compound & space group & system & theory & remark & result \\
\hline
YSc5WO12 & P1 & (001) biaxial strain, ε = -1% & DFT (r2SCAN) & - & total (electronic + ionic) dielectric constant 27.1 \\
Hf4CuGaC2 & P-6m2 & - & SevenNet-0 (machine-learned potential) & - & lowest zone-center optical phonon frequency (negative if imaginary) 38.31 cm^-1 \\
HfMoP & P-62m & on the lattice of HfTiP & DFT-PBEsol & - & phonon resistivity ρ_ph perpendicular to c at T = 300 K 66.99 μΩ cm; phonon-limited electrical resistivity ρ_c at 300 K 48.06 μΩ cm; total EPC strength λ 0.217; electron mean free path at 300 K 6.125 nm \\
CdBr2 (cadmium(II) bromide) & P3m1 & - & HSE06+D3(BJ) & without LO-TO splitting & maximum zone-center phonon frequency (no LO-TO splitting) 187 cm^-1 \\
HfAuAl & F-43m & - & DFT (LDA) & doubtful & m_h* (harmonic average over directions) 0.254 mₑ \\
In2SSe2 & Cc & - & DFT-PBEsol & without LO-TO splitting & maximum zone-center phonon frequency (no LO-TO splitting) 335 cm^-1 \\
MgBe2ZnSe2S2 & P2 & - & PBEsol+U & - & longitudinal wave velocity of the polycrystalline aggregate 5.663 km/s; aggregate shear-wave velocity V_S 3.042 km/s; θ_D from the mean sound velocity 381.6 K \\
MgCdPb2P4 & I-4 & - & DFT-PBEsol & - & elastic modulus C44 32.17 GPa; Poisson's ratio (Voigt–Reuss–Hill average) 0.315; longitudinal wave velocity of the polycrystalline aggregate 4.015 km/s; aggregate shear-wave velocity V_S 2.088 km/s; θ_D from the mean sound velocity 233.8 K \\